{"formula": "GdCo₂Ni₂B", "sg": "Cmm2", "xc": "r2SCAN", "ΔEf [eV/atom]": -0.28}
{"formula": "PbTb₅Te₄", "sg": "I4/m", "xc": "r²SCAN+rVV10", "ΔEf [eV/atom]": -1.45}
{"formula": "UTaC₂", "sg": "I4₁/amd", "xc": "r²SCAN+rVV10", "ΔEf [eV/atom]": -0.49}
{"formula": "YBi₃O₆", "sg": "P1", "case": "no spin", "xc": "r2SCAN", "ΔEf [eV/atom]": -1.87}